InGaZnO4 (amorphous, low density, 5.24 g/cm³), Ga atom (with a share of the trapped electrons; neighbours O at 1.84, 1.86 and 2.02 Å; nearest metal In at 2.64 Å; 1.48 Å from the defect) at an O vacancy (charge 0; the missing O was bonded to 1 In, 1 Ga and 2 Zn; nearest metals Ga at 1.5 Å, In at 1.9 Å, Zn at 2.4 Å, Zn at 2.5 Å and Zn at 3.6 Å) | LAK ΔSCF on r²SCAN geometries (remark: not checked against measurements; a learned potential made the glass) | Ga 2p chemical shift in binding energy, referenced to the average of all Ga sites in the defect-free film: 0.14 eV
CuAu-I ordered InGaAs2 (P-4m2), Zr on Ga's site, In and Ga in alternate (001) planes (the real alloy is mostly random), charge +1, atom: Ga with 4 As at 2.45 to 2.49 Å, 4.2 Å from the defect | HSE06 ΔSCF on r²SCAN geometries (remark: such values missed their lab check, which had only other elements; one k-point can split like atoms by about 0.3 eV) | ΔBE(Ga 2p) vs. defect-free bulk: 0.24 eV
amorphous HfO2 on amorphous InGa3Zn2O8, Ga atom (bonded to 3 O at 1.75 to 1.83 Å and 1 F at 1.92 Å; bonded to the added F; 1.1 Å into the amorphous InGa3Zn2O8 from the interface) at an O vacancy with added F (charge +1; 0.8 Å into the amorphous InGa3Zn2O8 from the interface) in a stack | r²SCAN ΔSCF on HSE06 geometries (remark: atoms' shifts narrowly missed their lab check; one small model of the interface; includes a wider rearrangement of the stack) | EB(Ga 2p, with defect) − EB(Ga 2p, same atom without defect): 0.79 eV
amorphous In-Ga-Zn oxide (In:Ga:Zn = 2:3:1), Ga atom (with a share of the trapped electrons; neighbours O at 1.86, 1.91 and 1.92 Å; nearest metal Ga at 2.40 Å; 3.16 Å from the defect) at interstitial H (charge -1; as a hydroxyl; nearest metals Zn at 2.5 Å, Ga at 2.5 Å, Ga at 2.6 Å, Ga at 2.8 Å and Ga at 3.2 Å) | LAK ΔSCF on r²SCAN geometries (remark: not checked against measurements; a learned potential made the glass; metals trap two of the electrons, and in HSE06 such forms are almost never as stable as charge +1; without the cell's charged background, about 0.2 eV higher per unit of positive charge) | Ga 2p chemical shift in binding energy, referenced to the average of all Ga sites in the defect-free film: -0.86 eV
amorphous phase of In-Ga-Zn-O with 2:1:2 cation stoichiometry, Ga atom (neighbours O at 1.83, 1.84, 1.85 and 1.87 Å; nearest metal Zn at 3.07 Å), defect-free, quenched sample 3 | HSE06 ΔSCF on r²SCAN geometries (remark: not checked against measurements; a learned potential made the glass) | Ga 2p chemical shift in binding energy, referenced to the average of all Ga sites in the defect-free film: 0.03 eV
amorphous phase of In-Ga-Zn-O with 1:1:4 cation stoichiometry, Ga atom (neighbours O at 1.85, 1.86, 1.87 and 1.90 Å; nearest metal Zn at 3.07 Å), defect-free, quenched sample 2 | LAK ΔSCF on r²SCAN geometries (remark: not checked against measurements; a learned potential made the glass) | Ga 2p chemical shift in binding energy, referenced to the average of all Ga sites in the defect-free film: -0.07 eV
amorphous phase of In-Ga-Zn-O with 1:2:1 cation stoichiometry, Ga atom (neighbours O at 1.84, 1.87, 2.02 and 2.08 Å; H at 1.60 Å; nearest metal Ga at 3.08 Å; 1.6 Å from the defect) at interstitial H (charge -1; as H on metal; nearest metals Ga at 1.6 Å, Ga at 2.4 Å, Ga at 2.7 Å, Ga at 2.8 Å and Zn at 3.4 Å) | r²SCAN ΔSCF (remark: not checked against measurements; a learned potential made the glass; usually not the lowest form at this charge; without the cell's charged background, about 0.2 eV higher per unit of positive charge) | Ga 2p chemical shift in binding energy, referenced to the average of all Ga sites in the defect-free film: -0.51 eV
zinc-blende gallium monoarsenide (#216), hydrogen interstitial defect adjacent to a vacancy on the gallium sublattice, charge -2, atom: Ga with 4 As at 2.41 to 2.49 Å, 3.9 Å from the defect | PBEsol ΔSCF on r²SCAN geometries (remark: such values missed their lab check, which had only other elements; one k-point can split like atoms by about 0.3 eV) | ΔBE(Ga 2p) vs. defect-free bulk: -0.58 eV
a-InGaO (In:Ga = 1:5), Ga atom (with a share of the trapped electrons; neighbours O at 1.92, 1.93, 2.00 and 2.15 Å; nearest metal Ga at 2.44 Å; 1.85 Å from the defect) at an O vacancy (charge 0; the missing O was bonded to 3 Ga; nearest metals Ga at 1.5 Å, Ga at 1.8 Å, Ga at 2.1 Å, Ga at 3.2 Å and Ga at 3.5 Å) | r²SCAN ΔSCF (remark: not checked against measurements; a learned potential made the glass) | Ga 2p chemical shift in binding energy, referenced to the average of all Ga sites in the defect-free film: -0.60 eV
wurtzite gallium mononitride, fluorine interstitial defect, charge +1, atom: Ga with 4 N at 1.88 to 2.44 Å and 1 F at 1.92 Å, 1.9 Å from the defect | r²SCAN ΔSCF (remark: such values missed their lab check, which had only other elements) | ΔBE(Ga 2p) vs. defect-free bulk: 0.92 eV | Ga 2p BE shift due to initial-state effects, relative to the perfect lattice: 0.89 eV | final-state contribution to the Ga 2p core-level shift relative to the perfect crystal: 0.03 eV
amorphous phase of In-Ga-Zn-O with 1:1:2 cation stoichiometry, Ga atom (neighbours O at 1.89, 1.94, 1.94, 1.95 and 2.13 Å; nearest metal Zn at 2.80 Å; 1.7 Å from the defect) at an O vacancy (charge +2; the missing O was bonded to 2 Ga and 1 Zn; nearest metals Ga at 1.7 Å, Zn at 1.9 Å, Ga at 1.9 Å, Zn at 3.3 Å and In at 3.3 Å) | r²SCAN ΔSCF (remark: not checked against measurements; a learned potential made the glass; the structure isn't a minimum in HSE06; includes a lasting rearrangement of the glass; without the cell's charged background, about 0.2 eV higher per unit of positive charge) | Ga 2p chemical shift in binding energy, referenced to the average of all Ga sites in the defect-free film: 0.44 eV
Al2O3 on Ga-terminated GaAs(001), Ga atom (bonded to 2 O at 1.85 to 1.95 Å and 2 As at 2.46 to 2.48 Å; 0.5 Å into the GaAs from the interface) in a stack | r²SCAN ΔSCF on HSE06 geometries (remark: atoms' shifts narrowly missed their lab check; one small model of the interface) | Ga 2p core-level shift with respect to the mean binding energy in the GaAs interior: 0.38 eV
Ga2O3 in the amorphous phase, Ga atom (with a share of the trapped electrons; neighbours O at 1.95, 1.97, 1.98 and 2.21 Å; nearest metal Ga at 2.51 Å; 3.36 Å from the defect) at interstitial H (charge -1; as a hydroxyl; nearest metals Ga at 2.4 Å, Ga at 2.6 Å, Ga at 2.7 Å, Ga at 2.8 Å and Ga at 2.9 Å) | LAK ΔSCF on r²SCAN geometries (remark: not checked against measurements; a learned potential made the glass; metals trap two of the electrons, and in HSE06 such forms are almost never as stable as charge +1; includes a lasting rearrangement of the glass; without the cell's charged background, about 0.2 eV higher per unit of positive charge) | Ga 2p chemical shift in binding energy, referenced to the average of all Ga sites in the defect-free film: -0.37 eV
amorphous phase of In-Ga-Zn-O with 4:2:3 cation stoichiometry, Ga atom (with a share of the trapped electrons; neighbours O at 1.86, 1.87 and 1.90 Å; nearest metal In at 2.66 Å; 3.66 Å from the defect) at an O vacancy holding one H (charge -1; as H on metal; the missing O was bonded to 2 In and 1 Ga; nearest metals Ga at 1.7 Å, In at 2.1 Å, Zn at 2.7 Å, In at 3.4 Å and Zn at 3.5 Å) | r²SCAN ΔSCF (remark: not checked against measurements; a learned potential made the glass; it may ionize in a larger cell; metals trap two of the electrons, and in HSE06 such forms are almost never as stable as charge +1; includes a lasting rearrangement of the glass; without the cell's charged background, about 0.2 eV higher per unit of positive charge) | Ga 2p chemical shift in binding energy, referenced to the average of all Ga sites in the defect-free film: -0.62 eV
HfO2 on Ga-terminated GaAs(001), Ga atom (bonded to 2 O at 1.82 to 1.88 Å and 2 As at 2.39 to 2.42 Å; 0.8 Å into the GaAs from the interface) in a stack | PBEsol ΔSCF on HSE06 geometries (remark: atoms' shifts narrowly missed their lab check; one small model of the interface) | Ga 2p core-level shift with respect to the mean binding energy in the GaAs interior: -0.03 eV | initial-state ΔBE(Ga 2p) vs. mean line in the GaAs interior: -0.57 eV | electronic relaxation contribution to the Ga 2p BE shift from the average over interior gallium atoms of the GaAs: 0.54 eV
zinc-blende gallium monophosphide, interstitial phosphorus, charge +1, atom: Ga with 3 P at 2.22 to 2.26 Å, 2.2 Å from the defect | r²SCAN ΔSCF (remark: such values missed their lab check, which had only other elements) | ΔBE(Ga 2p) vs. defect-free bulk: 0.62 eV | Ga 2p BE shift due to initial-state effects, relative to the perfect lattice: 0.74 eV | final-state contribution to the Ga 2p core-level shift relative to the perfect crystal: -0.12 eV
low quartz (silicon(IV) oxide), gallium at the silicon position adjacent to carbon at the silicon position, charge -1, atom: Ga with 4 O at 1.81 to 1.85 Å, part of the defect | r²SCAN ΔSCF (remark: such values missed their lab check, which had only other elements) | Ga 2p core-level shift with respect to Ga_Si in the -1 charge state: 0.33 eV | Ga 2p BE shift due to initial-state effects, relative to the Ga-on-Si defect at q = -1: 0.35 eV | Ga 2p XPS shift due to final-state effects (referenced to gallium substituting for silicon in the -1 charge state): -0.02 eV
a-GaZnO (Ga:Zn = 1:1), Ga atom (neighbours O at 1.78, 1.84 and 1.85 Å; H at 1.67 Å; nearest metal Ga at 2.76 Å; 1.67 Å from the defect) at an O vacancy holding one H (charge +1; as H on metal; the missing O was bonded to 3 Ga; nearest metals Ga at 1.7 Å, Ga at 2.0 Å, Ga at 2.7 Å, Zn at 3.2 Å and Zn at 3.2 Å) | HSE06 ΔSCF on r²SCAN geometries (remark: not checked against measurements; a learned potential made the glass; without the cell's charged background, about 0.2 eV higher per unit of positive charge) | Ga 2p chemical shift in binding energy, referenced to the average of all Ga sites in the defect-free film: 0.52 eV
amorphous phase of In-Ga-Zn-O with 3:1:2 cation stoichiometry, Ga atom (with a share of the trapped electrons; neighbours O at 1.88, 1.88 and 1.94 Å; nearest metal In at 2.84 Å; 1.5 Å from the defect) at an O vacancy (charge 0; the missing O was bonded to 2 In and 1 Ga; nearest metals Ga at 1.5 Å, In at 1.8 Å, In at 2.5 Å, Ga at 3.4 Å and Zn at 3.5 Å) | r²SCAN ΔSCF (remark: not checked against measurements; a learned potential made the glass) | Ga 2p chemical shift in binding energy, referenced to the average of all Ga sites in the defect-free film: -0.14 eV
a-InGaO (In:Ga = 2:1), Ga atom (with a share of the trapped electrons; neighbours O at 1.84, 1.90 and 1.96 Å; nearest metal In at 2.68 Å; 4.01 Å from the defect) at interstitial H (charge -1; as a hydroxyl; nearest metals In at 2.5 Å, Ga at 2.5 Å, In at 2.6 Å, In at 2.6 Å and In at 2.9 Å) | HSE06 ΔSCF on r²SCAN geometries (remark: not checked against measurements; a learned potential made the glass; it may ionize in a larger cell; metals trap two of the electrons, and in HSE06 such forms are almost never as stable as charge +1; includes a lasting rearrangement of the glass; without the cell's charged background, about 0.2 eV higher per unit of positive charge) | Ga 2p chemical shift in binding energy, referenced to the average of all Ga sites in the defect-free film: -0.59 eV
a-GaZnO (Ga:Zn = 5:1), Ga atom (with a share of the trapped electrons; neighbours O at 1.86, 1.95 and 1.96 Å; H at 1.90 Å; nearest metal Ga at 2.48 Å; 1.52 Å from the defect) at an O vacancy holding one H (charge -1; as H on metal; the missing O was bonded to 3 Ga; nearest metals Ga at 1.5 Å, Ga at 1.7 Å, Ga at 2.1 Å, Ga at 3.2 Å and Ga at 3.4 Å) | HSE06 ΔSCF on r²SCAN geometries (remark: not checked against measurements; a learned potential made the glass; metals trap two of the electrons, and in HSE06 such forms are almost never as stable as charge +1; without the cell's charged background, about 0.2 eV higher per unit of positive charge) | Ga 2p chemical shift in binding energy, referenced to the average of all Ga sites in the defect-free film: -0.77 eV
a-GaZnO (Ga:Zn = 1:2), Ga atom (neighbours O at 1.85, 1.86 and 1.93 Å; H at 1.54 Å; nearest metal Zn at 3.15 Å; 1.54 Å from the defect) at an O vacancy holding one H (charge +1; as H on metal; the missing O was bonded to 2 Ga and 2 Zn; nearest metals Ga at 1.7 Å, Zn at 2.5 Å, Zn at 2.7 Å, Zn at 3.4 Å and Ga at 3.6 Å) | LAK ΔSCF on r²SCAN geometries (remark: not checked against measurements; a learned potential made the glass; includes a lasting rearrangement of the glass; without the cell's charged background, about 0.2 eV higher per unit of positive charge) | Ga 2p chemical shift in binding energy, referenced to the average of all Ga sites in the defect-free film: 0.16 eV
amorphous Ga-Zn oxide (Ga:Zn = 1:5), Ga atom (neighbours O at 1.82, 1.83, 1.85 and 1.94 Å; nearest metal Zn at 2.99 Å; 3.6 Å from the defect) at interstitial H (charge +1; as a hydroxyl; nearest metals Zn at 2.6 Å, Zn at 2.7 Å, Zn at 2.8 Å, Zn at 3.0 Å and Zn at 3.0 Å) | r²SCAN ΔSCF (remark: not checked against measurements; a learned potential made the glass; includes a lasting rearrangement of the glass; without the cell's charged background, about 0.2 eV higher per unit of positive charge) | Ga 2p chemical shift in binding energy, referenced to the average of all Ga sites in the defect-free film: -0.18 eV
Al2O3 on Al0.25Ga0.75N(0001), Ga atom (bonded to 3 N at 2.02 to 2.04 Å and 1 Al at 2.61 Å; 1.5 Å from the defect's centre; 0.7 Å into the Al0.25Ga0.75N from the interface at the Ga face (0001) of Al0.25Ga0.75N) at an O vacancy (charge 0; 0.8 Å into the amorphous Al2O3 from the interface at the Ga face (0001) of Al0.25Ga0.75N) in a stack | PBEsol ΔSCF on HSE06 geometries (remark: atoms' shifts narrowly missed their lab check; one small model of the interface; the glass has partly ordered) | ΔBE(Ga 2p) vs. the interior average of defect-free Al0.25Ga0.75N: -0.51 eV | Ga 2p core-level shift in the initial-state approximation, relative to the average for atoms inside the Al0.25Ga0.75N in the absence of the defect: -0.29 eV | core-hole relaxation part of the Ga 2p chemical shift with respect to the mean line inside the defect-free Al0.25Ga0.75N: -0.22 eV